First-principles data

TaNbN2 [Imm2]
functional: DFT-PBE
remark: doubtful
static dielectric constant: 25.6

MgSe2Zn [P3m1], under uniaxial strain of +2.25% in the [0001] direction, other dimensions fixed
functional: DFT-PBEsol
static dielectric constant: 9.1